First-principles data

a Zr₂Ag/GaAs (001) stack was studied in r2SCAN meta-GGA, where its energy per unit interface area equals -1.00 J/m².

CaSi on AlGaN2(000-1) was studied in r2SCAN meta-GGA, where its energy per unit interface area equals 0.85 J/m².